Computed values

Formula & Symmetry & Theory & Result \\
\hline
In$_4$CuPd & P4/mmm, no. 123 & r2SCAN meta-GGA & E$_{form}$ -0.28 eV/atom \\
Pt$_3$Mg$_2$Sb & R$\bar{3}$m, no. 166 & r2SCAN meta-GGA & ħω_p (intraband, unscreened) 5.54 eV; minimum Drude plasma frequency over polarization directions 3.70 eV; first (lowest) plasmon energy 15.60 eV; plasmonic FOM (−Re ε/Im ε) at 633 nm 0.35; solar energy absorption of an opaque layer 37 %; T$_{lum}$ (film thickness 10 nm) 28 % \\
Fe$_9$Nb$_2$Hf & R$\bar{3}$m, no. 166 & r2SCAN meta-GGA & N(E$_F$) 0.63 per eV per atom \\
C2H5KN3O3PS2 & P-1 & r2SCAN+rVV10 & m$_e$* 6.40 mₑ \\
NpLiRb$_2$Cl$_6$ & Fm$\bar{3}$m, no. 225 & r2SCAN+rVV10 & closest Li–Cl contact distance 2.51 angstrom; closest Np–Cl contact distance 2.71 angstrom; closest Rb–Cl contact distance 3.69 angstrom \\
Ca2PdZn3Ga4 & P-4m2 & r2SCAN meta-GGA & worst-axis ρ$_{0λ}$ 18.6 ×10⁻¹⁶ Ω m² \\
Ra2CrNbO6 & Fm-3m & r2SCAN+U & average chromium spin moment with its induced spin polarisation included 3 μ_B \\
InCdAgS$_3$ & Cm, no. 8 & r2SCAN+rVV10 & m$_e$* along b 0.13 mₑ; effective electron mass at 30° to the a* axis 0.15 mₑ; electron effective mass at 30° from the c axis 0.15 mₑ \\
ScTi3N4 & Cmmm & r2SCAN meta-GGA & elastic shear modulus 194 GPa; E 471 GPa; Poisson's ratio 0.21; density 5.14 g/cm³; modulus of hydrostatic compression 274 GPa; Ranganathan–Ostoja-Starzewski anisotropy index 0.04 \\
RuCuAl2 & Cmme & r2SCAN meta-GGA & EFG tensor eigenvalue V$_{zz}$ for Ru -9.42 ×10²¹ V/m²; (V$_{xx}$ − V$_{yy}$)/V$_{zz}$ at the Ru site 0.03; absolute value of eQV_zz/h at the ruthenium nucleus 105 MHz; highest pure quadrupole resonance frequency of ruthenium 31.4 MHz; EFG tensor eigenvalue V$_{zz}$ for Cu 1.96 ×10²¹ V/m²; (V$_{xx}$ − V$_{yy}$)/V$_{zz}$ at the Cu site 0.37 \\
Ir$_2$VTi$_3$ & Pmmm, no. 47 & r2SCAN meta-GGA & N(E$_F$) 0.63 per eV per atom \\
Ru$_5$VNb$_4$ & P4/mmm, no. 123 & r2SCAN meta-GGA & electron occupation of the 4d subshell per niobium atom 4.1; mean energy of the filled niobium 4d states measured from the Fermi level -3.00 eV; electron occupation of the 3d subshell per vanadium atom 3.7; mean energy of the filled vanadium 3d states measured from the Fermi level -2.91 eV; electron occupation of the 4d subshell per ruthenium atom 7.3; mean energy of the filled ruthenium 4d states measured from the Fermi level -3.14 eV \\